Computed values

gaseous GeBrI (name: bromoiodogermylene) was studied in ωB97M-V//ωB97X-D3(BJ) (remark: not checked against measurements; probably a little low, as the bonds to iodine come out too short), where its E(neutral) − E(anion) with both at the neutral equilibrium geometry equals 1.50 eV and its E(neutral) − E(anion) at the anion's equilibrium geometry equals 1.90 eV.
Within r2SCAN on HSE06 geometries, the hydrogen-magnesium pair (H_{i}–Mg_{Si}) in beta-Si3N4 (charge 0, spin 1/2, about Cs symmetry, nucleus: Si with 4 N at 1.71 to 1.73 Å, 1.73 Å from the atom with the most spin) (remark: the isotropic part lacks core polarization) is found to have a ²⁹Si a_iso of 25.1 MHz and an anisotropic ²⁹Si hyperfine constant b (A∥ = a + 2b) of 0.39 MHz.